Simulation summary

PBEsol+DMFT predicts that Fe5CoNi4 (P4/mmm) has a maximum long-time d-shell magnetic moment in the paramagnetic phase of 2.067 Bohr magnetons and a largest instantaneous d-shell moment m_inst of 2.492 Bohr magnetons.

PBEsol+DMFT predicts that a neutral In-on-Co antisite in InCoF6 (R-3) (32-atom cell) has a maximum long-time d-shell magnetic moment in the paramagnetic phase of 3.814 Bohr magnetons and a largest instantaneous d-shell moment m_inst of 3.836 Bohr magnetons.

PBEsol+DMFT predicts that B substituting for N in rhombohedral Ti3InN (R-3m, #166) (1 in 7) has a maximum long-time d-shell magnetic moment in the paramagnetic phase of 0.273 Bohr magnetons and a largest instantaneous d-shell moment m_inst of 1.620 Bohr magnetons.

PBEsol+DMFT gives the (100) monoclinic RbCrI3 surface (C2/m, #12) (6.8 Å film) a maximum long-time d-shell magnetic moment in the paramagnetic phase of 4.040 Bohr magnetons and a largest instantaneous d-shell moment m_inst of 4.098 Bohr magnetons.

PBEsol+DMFT predicts that the (010) monoclinic Rb2P2MnS6 surface (P21/c, #14) (12.2 Å film) has a maximum long-time d-shell magnetic moment in the paramagnetic phase of 4.805 Bohr magnetons and a largest instantaneous d-shell moment m_inst of 4.825 Bohr magnetons.

PBEsol+DMFT predicts that monoclinic CaNb3O8 (Cm, #8) has a maximum long-time d-shell magnetic moment in the paramagnetic phase of 0.328 Bohr magnetons and a largest instantaneous d-shell moment m_inst of 1.429 Bohr magnetons.

PBEsol+DMFT predicts that Mn substituting for Fe (8-fold site) in tetragonal ordered Fe3Sn0.5Si0.5 (P4/mmm, #123) (1 in 24) has a maximum long-time d-shell magnetic moment in the paramagnetic phase of 2.555 Bohr magnetons and a largest instantaneous d-shell moment m_inst of 2.939 Bohr magnetons.

PBEsol+DMFT gives a neutral native Fe interstitial in trigonal BaFeS2O8 (P-3, #147) (36-atom cell) a maximum long-time d-shell magnetic moment in the paramagnetic phase of 3.877 Bohr magnetons and a largest instantaneous d-shell moment m_inst of 3.894 Bohr magnetons.

PBEsol+DMFT predicts that Rh substituting for Cu in L12 AuCu3 (4.17% Rh) has a maximum long-time d-shell magnetic moment in the paramagnetic phase of 0.090 Bohr magnetons and a largest instantaneous d-shell moment m_inst of 1.110 Bohr magnetons.

PBEsol+DMFT predicts that a neutral vacant Mn site (site 1 of 2) in orthorhombic trimanganese silicide (Mn3Si) (Pmmn, #59) (32-atom cell) has a maximum long-time d-shell magnetic moment in the paramagnetic phase of 2.309 Bohr magnetons and a largest instantaneous d-shell moment m_inst of 2.870 Bohr magnetons.

PBEsol+DMFT gives LaCoN3 (C2/m) a maximum long-time d-shell magnetic moment in the paramagnetic phase of 0.113 Bohr magnetons and a largest instantaneous d-shell moment m_inst of 1.371 Bohr magnetons.

PBEsol+DMFT gives orthorhombic CrIr5 (Amm2, #38) a maximum long-time d-shell magnetic moment in the paramagnetic phase of 0.344 Bohr magnetons, a largest instantaneous d-shell moment m_inst of 2.060 Bohr magnetons and a mass enhancement factor of 1.094.

PBEsol+DMFT predicts that In substituting for Fe in L21 Co2FeAl (1 in 8) has a maximum long-time d-shell magnetic moment in the paramagnetic phase of 2.590 Bohr magnetons and a largest instantaneous d-shell moment m_inst of 2.797 Bohr magnetons.

PBEsol+DMFT gives a (100)-cut slab of FeIrB (about 8 Å thick (on the ordered crystal's own axes), with Mn for the outermost Fe) a maximum long-time d-shell magnetic moment in the paramagnetic phase of 3.891 Bohr magnetons and a largest instantaneous d-shell moment m_inst of 3.993 Bohr magnetons.

PBEsol+DMFT predicts that Fe substituting for Pt (site 1 of 3) in monoclinic Pt3Si (16.7% Fe) has a maximum long-time d-shell magnetic moment in the paramagnetic phase of 1.878 Bohr magnetons and a largest instantaneous d-shell moment m_inst of 2.336 Bohr magnetons.

PBEsol+DMFT predicts that the (010) surface of CoPTe (P21/c) (5.8 Å film) has a maximum long-time d-shell magnetic moment in the paramagnetic phase of 0.108 Bohr magnetons and a largest instantaneous d-shell moment m_inst of 1.356 Bohr magnetons.

PBEsol+DMFT gives B substituting for N in CaNiCN (P4/nmm) (1 in 8) a maximum long-time d-shell magnetic moment in the paramagnetic phase of 0.023 Bohr magnetons and a largest instantaneous d-shell moment m_inst of 0.829 Bohr magnetons.

PBEsol+DMFT gives VSn2TaTe8 (P2/m) a maximum long-time d-shell magnetic moment in the paramagnetic phase of 1.494 Bohr magnetons, a largest instantaneous d-shell moment m_inst of 2.298 Bohr magnetons and a mass enhancement factor of 1.760.

PBEsol+DMFT predicts that trigonal Ba3Hf2MnO9 (P-3m1, #164) has a maximum long-time d-shell magnetic moment in the paramagnetic phase of 2.981 Bohr magnetons and a largest instantaneous d-shell moment m_inst of 3.181 Bohr magnetons.

PBEsol+DMFT predicts that F substituting for B in tetragonal V3B2 (P4/mbm, #127) (1 in 12) has a maximum long-time d-shell magnetic moment in the paramagnetic phase of 0.136 Bohr magnetons and a largest instantaneous d-shell moment m_inst of 1.821 Bohr magnetons.

PBEsol+DMFT gives the (001) surface plane of monoclinic iron thiochromite (FeCr2S4) (C2/m, #12) (15.3 Å film) a maximum long-time d-shell magnetic moment in the paramagnetic phase of 3.729 Bohr magnetons and a largest instantaneous d-shell moment m_inst of 3.894 Bohr magnetons.

PBEsol+DMFT gives a neutral vacant Ge site in A15 V3Ge (32-atom cell) a maximum long-time d-shell magnetic moment in the paramagnetic phase of 0.413 Bohr magnetons and a largest instantaneous d-shell moment m_inst of 1.923 Bohr magnetons.

PBEsol+DMFT predicts that rhombohedral Mn3Ga4 (R-3m, #166) has a maximum long-time d-shell magnetic moment in the paramagnetic phase of 2.695 Bohr magnetons and a largest instantaneous d-shell moment m_inst of 3.055 Bohr magnetons.

PBEsol+DMFT gives vanadium substituting for Ta in monoclinic Mn2Ta2O7 (C2/m, #12) (1 in 6) (remark: not the ground state) a maximum long-time d-shell magnetic moment in the paramagnetic phase of 4.838 Bohr magnetons and a largest instantaneous d-shell moment m_inst of 4.854 Bohr magnetons.

PBEsol+DMFT gives Ti2IrCo2PtAl2 (P-4m2) a maximum long-time d-shell magnetic moment in the paramagnetic phase of 0.918 Bohr magnetons and a largest instantaneous d-shell moment m_inst of 1.571 Bohr magnetons.

PBEsol+DMFT gives rhombohedral CrMn3Te8 (R-3m, #166) a maximum long-time d-shell magnetic moment in the paramagnetic phase of 3.260 Bohr magnetons and a largest instantaneous d-shell moment m_inst of 3.492 Bohr magnetons.

PBEsol+DMFT predicts that Mo substituting for Co in hexagonal MnCoGe (P63/mmc, #194) (1 in 12) has a maximum long-time d-shell magnetic moment in the paramagnetic phase of 2.779 Bohr magnetons and a largest instantaneous d-shell moment m_inst of 3.119 Bohr magnetons.

PBEsol+DMFT gives Au substituting for Ni in cubic Rh2NiAl (Fm-3m, #225) (1 in 8) a maximum long-time d-shell magnetic moment in the paramagnetic phase of 0.597 Bohr magnetons and a largest instantaneous d-shell moment m_inst of 1.185 Bohr magnetons.

PBEsol+DMFT gives tetragonal Fe4S2TeSe (P4mm, #99) a maximum long-time d-shell magnetic moment in the paramagnetic phase of 0.361 Bohr magnetons, a largest instantaneous d-shell moment m_inst of 1.835 Bohr magnetons and a mass enhancement factor of 1.570.

PBEsol+DMFT gives hexagonal Sc6RuGa2 (P-62m, #189) a maximum long-time d-shell magnetic moment in the paramagnetic phase of 0.017 Bohr magnetons, a largest instantaneous d-shell moment m_inst of 1.457 Bohr magnetons and a mass enhancement factor of 1.004.

PBEsol+DMFT predicts that Hf substituting for Ta in cubic ScTaRuFe (F-43m, #216) (1 in 8) has a maximum long-time d-shell magnetic moment in the paramagnetic phase of 0.114 Bohr magnetons and a largest instantaneous d-shell moment m_inst of 1.691 Bohr magnetons.

PBEsol+DMFT gives Pd substituting for Cu in chalcopyrite copper thiogallate (1 in 8) a maximum long-time d-shell magnetic moment in the paramagnetic phase of 0.025 Bohr magnetons and a largest instantaneous d-shell moment m_inst of 0.448 Bohr magnetons.